Calculated properties

4H-SiC (P63mc), substitutional platinum impurity at the silicon site (Pt(Si)), 4H, hex. Si site, net charge +2, 1E+20 defects/cc, excl. free-carrier scattering by HSE06 (partly with r2SCAN force constants) + T-matrix and Boltzmann transport (remark: the same calculation in r2SCAN missed its lab check on dopants that give free carriers; the defect's scattering is probably a little low; from a small supercell, whose images affect the defect strongly) => mean phonon-defect scattering rate at 2 THz (force-constant perturbation only) 0.081 ns⁻¹, mean phonon-defect scattering rate at 3 THz (force-constant perturbation only) 0.43 ns⁻¹, mean phonon-defect scattering rate at 4 THz (force-constant perturbation only) 1.5 ns⁻¹, mean phonon-defect scattering rate at 6 THz (force-constant perturbation only) 13 ns⁻¹, mean phonon-defect scattering rate at 8 THz (force-constant perturbation only) 120 ns⁻¹, mean phonon-defect scattering rate at 12 THz (force-constant perturbation only) 68 ns⁻¹